Within r²SCAN, Mn on Sn's site in amorphous SnO2 (mean over sites, Fermi level at the valence band's top, against δ-Mn and grey Sn) (remark: the same calculation in HSE06 failed its lab check; a learned potential made the glass; only 2 of 6 sites gave a value) is found to have a formation energy in charge state -2 of 3.85 eV.
Within r²SCAN, copper on the gallium site (Cu_{Ga}) in glassy In–Ga–Zn–O (14.3 at.% In, 14.3 at.% Ga, 14.3 at.% Zn and 57.1 at.% O) (site-averaged, EF at VBM, μ from fcc Cu and α-Ga) (remark: the same calculation in HSE06 failed its lab check; a learned potential made the glass) is found to have a formation energy in charge state 0 of 4.16 eV, a formation energy in charge state -1 of 4.95 eV and a formation energy in charge state -2 of 7.25 eV.
Within r²SCAN, interstitial Co in glassy O66.67Ti33.33 (mean over sites, Fermi level at the valence band's top, against fcc Co) (remark: the same calculation in HSE06 failed its lab check; a learned potential made the glass) is found to have a formation energy in charge state +4 of -5.61 eV.
Within r²SCAN, interstitial Ag in amorphous HfSiO4 (mean over sites, Fermi level at the valence band's top, against fcc Ag) (remark: the same calculation in HSE06 failed its lab check; a learned potential made the glass) is found to have a formation energy in charge state +2 of -1.41 eV, a formation energy in charge state +1 of -1.50 eV, a formation energy in charge state 0 of 2.35 eV and a formation energy in charge state -1 of 5.72 eV.
Within HSE, a Cl atom occupying a N site in glassy N18.18O45.45Si36.36 (mean over sites, Fermi level at the valence band's top, against Cl2 molecules and N2 molecules) (remark: this method failed its lab check in oxides; a learned potential made the glass; HSE06 spreads holes too much in silica; a lower structure may be missing; the carrier often lies away from the defect) is found to have a formation energy in charge state +1 of 1.36 eV and a formation energy in charge state 0 of 2.51 eV.
Within r²SCAN, interstitial Ca in glassy N40O20Si40 (mean over sites, Fermi level at the valence band's top, against fcc Ca) (remark: the same calculation in HSE06 failed its lab check in oxides; a learned potential made the glass) is found to have a formation energy in charge state 0 of -0.66 eV.
An Ir atom occupying an Al site in glassy Al50N50 (mean over sites, Fermi level at the valence band's top, against fcc Ir and fcc Al) was studied in r²SCAN (remark: the same calculation in HSE06 failed its lab check in oxides; a learned potential made the glass), where its formation energy in charge state +2 equals 5.81 eV, its formation energy in charge state +1 equals 5.75 eV, its formation energy in charge state 0 equals 6.43 eV, its formation energy in charge state -1 equals 7.87 eV and its formation energy in charge state -2 equals 9.65 eV.